CaAuIn (space group Pnma), (100) surface, 7.3 Å film by DFT-PBEsol => work function 2.83 eV
CaCo₂B₂N (space group I4/mmm, no. 139), (100) facet, film 3.4 angstroms in thickness by DFT-HSE06 (remark: doubtful) => work function 3.84 eV
YPt2In (space group P21/m), (010) surface, 8.7 Å film by DFT-r2SCAN => work function 4.11 eV
Cu₃ZnAl₂ (space group Imma, no. 74), (001) facet, film 12.5 angstroms in thickness by DFT-HSE06 => work function 4.71 eV
Hf2NbAl (space group Cmcm), (010) surface, 14.8 Å film by DFT-r2SCAN => work function 3.82 eV
D023 ZrAl3 (space group I4/mmm), (100) surface, 6.0 Å film by DFT-r2SCAN => work function 4.38 eV; vs observed: ZrAl3 (phase not stated): work function = 3.31 eV (1400 K, approximate)
Sc₃SnO (space group P4/mbm, no. 127), (100) facet, film 6.2 angstroms in thickness by optB88-vdW => work function 2.36 eV
Y2Ni3 (space group Cmce), (110) surface, 8.8 Å film by DFT (LDA) => work function 3.57 eV
AgCu6 (space group Immm), (110) surface, 6.3 Å film by DFT-HSE06 => work function 4.60 eV
WTiO4 (space group P21212), (100) surface, 7.0 Å film by SOGGA => work function 5.07 eV
Ti2V3C4 (space group C2/m), (001) surface, 12.7 Å film by DFT-HSE06 => work function 3.02 eV
Ti3Ni, (001) film, about 8 Å thick, with Cu for the outermost Ni by DFT-PBEsol => work function 4.04 eV
TaSiP (space group P4/nmm, no. 129), (100) facet, film 5.1 angstroms in thickness by DFT-HSE06 => work function 4.92 eV
PtTe₅, (100) slab, approximately 10 Å thick, with Se on the outermost Te sites by HSE12s+SOC => work function 5.58 eV
SrPtZn (space group P6̄m2, no. 187), (112̄0) facet, film 6.5 angstroms in thickness by DFT-HSE06 => work function 3.24 eV
GaBiO₄ (space group Cmmm, no. 65), (100) facet, film 9.9 angstroms in thickness by SCAN => work function 7.30 eV